Calculated properties

With r2SCAN meta-GGA, we obtain for TiSc₃N₄ [Pm3̄m] (+1.5% biaxial strain in the (110) plane) a density of electronic states g(E) within roughly 0.2 eV on either side of the Fermi level of 0.168 states/eV per atom.
Calculations on rhombohedral lanthanum orthoferrite [R3̄c] (-4.5% biaxial strain in the (0001) plane, other dimensions held) with DFT (PBE) yield a ⟨dNN⟩ of 2.025 Å, a minimum first-shell distance around La of 2.359 Å and a longest La bond length in the first coordination shell of 2.359 Å.
With DFT (PBE), we obtain for Zr₂LaKO₆ [Pmma] (+0.75% biaxial strain in the (001) plane) a strain energy of 1.156 meV/atom and a mean in-plane stress σ∥ (positive = tensile) of 1.993 GPa.
Calculations on W2MoSi6 [C222] (-1% uniaxial strain along [001]) with r²SCAN+rVV10 yield a strain energy of 1.618 meV/atom and a uniaxial stress (tension positive) of -3.958 GPa.
Calculations on CdNaSb [Pnma] (+2.4% biaxial strain in the (100) plane, other dimensions held) with SevenNet-0 (machine-learned potential) yield a strain energy of 7.163 meV/atom and a mean in-plane stress σ∥ (positive = tensile) of 1.652 GPa.
With DFT (PBE), we obtain for AlInN₂ [P3m1] (remark: doubtful) a mean clamped-ion dielectric constant of 6.181 and an orientationally averaged refractive index in the long-wavelength limit of 2.486.
Calculations on TiNaSSe [Pmm2] with HSE06 hybrid DFT yield a maximum local spin moment of 0.965 μ_B.
With DFT-LDA, we obtain for a sheet of Mo3S4Se2 (-0.5% biaxial strain in its plane) (remark: doubtful) an ionization potential of 6.2 eV.